Calculated properties

freestanding HfO2 membrane with (100) faces and 8 cation layers, derived from the tetragonal P42/nmc polymorph, indexed on a 3.6 × 3.6 × 5.2 Å cell, with 2 H2O taken up on each face per 37 Å² cell by PBEsol on r2SCAN+rVV10 geometries (remark: not checked against measurements; sensitive to the arrangement of H) -> magnitude of the vacuum-level step across the film 0.01 eV
a free-standing (011) film of 8 cation layers cut from monoclinic (P21/c) ZrO2, with 1 H2O taken up on each face per 38 Å² cell by r2SCAN+rVV10 (remark: not checked against measurements; sensitive to the arrangement of H) -> magnitude of the vacuum-level step across the film 0.00 eV, ΔIP vs. bare film (bulk VBM reference, mean of both surfaces) -0.13 eV
unsupported 5-cation-layer Hf0.5Zr0.5O2 (111) slab cleaved from the monoclinic P21/c phase, Hf and Zr in alternate planes, with 1 H2O taken up on each face per 49 Å² cell by r2SCAN on r2SCAN+rVV10 geometries (remark: not checked against measurements; sensitive to the arrangement of H) -> magnitude of the vacuum-level step across the film 0.03 eV